DFT results

amorphous SiO$_{2}$ with 4.1 OH groups/nm², Cl atom (in C3H8ClOSi; bonded to Si; accepting an H bond from O) of the adsorbed product of the step O-Si(nPr)Cl2* + H2O → O-Si(nPr)Cl(OH)* + HCl (earlier: Si(nPr)Cl3 binds at O-H and loses Cl as HCl), coverage 0.69 per nm² by HSE06 ΔSCF on r²SCAN+rVV10 geometries (remark: not checked against measurements; one small patch, and a learned potential made the glass; the surface is metastable, as it has a lower form; the product may have lower forms) → core-level Cl 2p3/2 binding-energy shift (relative to Cl bonded to Si in gaseous Si(nPr)Cl3) -0.58 eV
H-terminated Si(111) (one H per top-layer Si atom), Cl atom (bonded to Si of the surface; one of 2 alike) of reacted Cl2 (split into 2 × Cl (on Si)), coverage 0.87 per nm² by HSE06 ΔSCF on r²SCAN+rVV10 geometries (remark: not checked against measurements; other products may be lower) → core-level Cl 2p3/2 binding-energy shift (relative to Cl bonded to Cl in gaseous Cl2) -4.33 eV
clean (110) surface of molybdenum, Cl atom (bonded to 3 Mo of the surface; one of 4 alike) of reacted Si2Cl6 (split into 2 × ClSi (on Mo) and 4 × Cl (on Mo)), coverage 0.89 per nm² by PBEsol ΔSCF on r²SCAN+rVV10 geometries (remark: not checked against measurements; other products may be lower) → core-level Cl 2p3/2 binding-energy shift (relative to Cl bonded to Si in gaseous Si2Cl6, after adding the adsorbate-free surface's work function) -2.34 eV
clean (0001) surface of ruthenium, Cl atom (bonded to Nb, and to 2 Ru of the surface; one of 2 alike) of intact adsorbed NbCl5, coverage 0.99 per nm² by PBEsol ΔSCF on r²SCAN+rVV10 geometries (remark: not checked against measurements) → core-level Cl 2p3/2 binding-energy shift (relative to Cl bonded to Nb in gaseous NbCl5, 2.32 Å from its heavy neighbour, after adding the adsorbate-free surface's work function) -1.35 eV